Simulation summary

| crystal | symmetry | system | method | substitutional energy [eV] |
|---|---|---|---|---|
| Ti4AuC2As | P-6m2 | Cu substituting for Au, 1 in 4 | DFT (r2SCAN) | 1.08 |